r2SCAN+SOC run on HfPSe (#71) finished: ΔH_f = -1.2 eV per atom
vdW-DF-cx run on GeSiS2Se2 (#5) (remark: doubtful: it includes the strain energy of another functional's geometry) finished: ΔH_f = -0.4 eV per atom